Computed values

[DFT-r2SCAN] Mg4ZnIn5 (P-1, triclinic), (100) slab, d_slab = 10.1 Å: WF = 3.79 eV
[LDA+U] triclinic copper(II) tungstate (P-1, triclinic), Re-for-Cu substitution (Re_Cu), sublattice concentration 1/4 (remark: not the ground state; doubtful: the moment doesn't fit the electron count, so bands are partly filled on this k-mesh): total spin magnetic moment of the cell = 3.405 Bohr magnetons, largest on-site spin moment = 1.683 Bohr magnetons